## Ru7Ba2O18 in P-1, no. 2, (01-1) slab
DFT-r2SCAN results
remark: may be polar
surface energy: 1.1 J/m^2

## Cr8Fe3MgO16 in P-4m2, no. 115, (001) slab
DFT-r2SCAN results
remark: may be polar
surface energy: 1.5 J/m^2

## TiGe11N16 in Pm, no. 6, (010) slab
DFT-r2SCAN results
surface energy: 2.3 J/m^2

## Ca2Mg12Pt7 in P-6, (12-30) surface
DFT-r2SCAN results
surface energy: 1.0 J/m^2

## pavonite (Bi3AgS5), (110) slab
r2SCAN+rVV10 results
surface energy: 0.5 J/m^2

## SnGaY2 in P21/m, no. 11, (20-1) slab
DFT-PBEsol results
surface energy: 1.2 J/m^2

## PtMg2 in I4/mcm, no. 140, (101) slab
DFT-r2SCAN results
surface energy: 1.2 J/m^2

## NaTl-type InLi, (331) slab
DFT-r2SCAN results
surface energy: 0.6 J/m^2

## Ac3AlSe6 in Cmc21, (221) surface
r2SCAN+rVV10 results
surface energy: 0.6 J/m^2

## Mo3NiB3 in Cmcm, (130) surface, no spin
DFT-r2SCAN results
surface energy: 3.0 J/m^2

## perovskite bismuth indate in Pna21, no. 33, (100) slab
DFT-r2SCAN results
surface energy: 0.9 J/m^2

## Cu5Si in P-62m, (21-30) surface
r2SCAN+rVV10 results
surface energy: 1.8 J/m^2

## Pd2Ge in I4/mmm, no. 139, (111) slab
DFT-r2SCAN results
surface energy: 1.1 J/m^2

## Hg3Rb2Se4 in Ibam, no. 72, (010) slab
r2SCAN+rVV10 results
surface energy: 0.3 J/m^2

## Ni6Mo2P3 in Pmmn, no. 59, (111) slab, no spin
DFT-r2SCAN results
surface energy: 2.0 J/m^2

## Zr4O in R-3, (10-14) surface
DFT-r2SCAN results
surface energy: 2.0 J/m^2

## Cd4CaTe5 in P3m1, no. 156, (11-21) slab
DFT-PBEsol results
surface energy: 0.3 J/m^2

## BiNa2Rb in Pmmn, no. 59, (011) slab
r2SCAN+rVV10 results
surface energy: 0.3 J/m^2

## Sr3Au3Al2 in Cmcm, (041) surface
DFT-r2SCAN results
surface energy: 0.6 J/m^2

## strontium zirconate (SrZrO3) in Cmcm, no. 63, (100) slab
r2SCAN+rVV10 results
surface energy: 1.4 J/m^2

## Ni5Mn in Cmmm, no. 65, (001) slab
DFT-r2SCAN results
surface energy: 2.5 J/m^2

## Sb2Te2S in Pnma, (201) surface
r2SCAN+rVV10 results
surface energy: 0.3 J/m^2

## VTi5C4 in C2/m, no. 12, (001) slab
DFT-r2SCAN results
surface energy: 2.3 J/m^2

## titanium monosulfide (TiS) in P-6m2, no. 187, (11-20) slab
DFT-r2SCAN results
surface energy: 1.8 J/m^2